Computed values

DFT-HSE06 gives La2FeGeO6 (space group P-1) a computed minimum direct energy gap of 3.70 eV.

DFT-HSE06 predicts that triclinic C8H7BaNO5 (space group P-1, triclinic) has a computed minimum direct energy gap of 3.81 eV and a computed SOC-corrected band gap of 3.76 eV.

DFT-HSE06 gives tetragonal manganese chromium fluoride (Mn2CrF6) (space group P42/mnm, tetragonal) a computed minimum direct energy gap of 3.24 eV.

DFT-HSE06 predicts that monoclinic barium calcium copper sulfide (BaCaCuS3) (space group C2/m, monoclinic) has a computed minimum direct energy gap of 0.86 eV.

DFT-HSE06 gives ScIrTe (space group F-43m) a computed minimum direct energy gap of 0.12 eV and a computed SOC-corrected band gap of 0.00 eV.

DFT-HSE06 gives rhombohedral KMg3C4O12 (space group R32, rhombohedral) a computed minimum direct energy gap of 0.05 eV.

DFT-HSE06 gives cubic lithium tantalum sulfide (Li3TaS4) (space group P-43m, cubic) a computed minimum direct energy gap of 4.49 eV, a computed SOC-corrected band gap of 4.16 eV and a computed SOC-corrected minimum direct gap of 4.47 eV.

DFT-HSE06 predicts that tetragonal Hf2Y2O5Se2 (space group I4/mmm, tetragonal) has a computed minimum direct energy gap of 3.08 eV, a computed SOC-corrected band gap of 2.92 eV and a computed SOC-corrected minimum direct gap of 2.92 eV.

DFT-HSE06 gives LiBi2MnO6 (space group R3) a computed minimum direct energy gap of 1.35 eV and a computed SOC-corrected band gap of 1.29 eV.

DFT-HSE06 gives rhombohedral yttrium zirconium oxide (Y3ZrO6) (space group R-3, rhombohedral) a computed minimum direct energy gap of 1.08 eV and a computed SOC-corrected band gap of 0.45 eV.

DFT-HSE06 predicts that monoclinic CmAtO5 (space group C2/c, monoclinic) has a computed minimum direct energy gap of 0.76 eV.

DFT-HSE06 predicts that monoclinic MnCa2AsO6 (space group P21/m, monoclinic) has a computed minimum direct energy gap of 2.84 eV.

DFT-HSE06 gives monoclinic UAc2As2N2 (space group C2/m, monoclinic) a computed minimum direct energy gap of 1.66 eV, a computed SOC-corrected band gap of 1.30 eV and a computed SOC-corrected minimum direct gap of 1.50 eV.

DFT-HSE06 predicts that AgGa2O2(AsO4) (space group C2/c) has a computed minimum direct energy gap of 3.21 eV and a computed SOC-corrected band gap of 3.13 eV.

DFT-HSE06 predicts that rhombohedral cesium uranium sulfide (Cs6US6) (space group R-3, rhombohedral) has a computed minimum direct energy gap of 2.40 eV, a computed SOC-corrected band gap of 2.12 eV and a computed SOC-corrected minimum direct gap of 2.12 eV.

DFT-HSE06 predicts that rhombohedral radium gadolinium manganese oxide (Ra4GdMn3O12) (space group R-3m, rhombohedral) has a computed minimum direct energy gap of 0.29 eV.